DFT results

crystal & space group & theory & computed band gap of the free-standing monolayer [eV] \\
\hline
BiCdO$_2$I & P2$_1$/m & r2SCAN+D4 & 2.38 \\
CdI2-type GeI2 & P-3m1 & r2SCAN+rVV10 & 2.42 \\